scheelite hafnium germanate was studied in DFT-PBEsol, where its electron polaron level depth from the polaron equations equals 1.68 eV, its electron-polaron maximum atomic displacement Δτ<sub>max</sub> equals 0.120 Å, its root-mean-square radius of the electron polaron equals 2.8 Å, its stabilisation energy for electron self-trapping in the polaron-equation approach equals 0.41 eV, its hole polaron eigenvalue above the VBM from the ab initio polaron equations equals 1.41 eV and its maximum ionic displacement upon hole self-trapping equals 0.13 Å.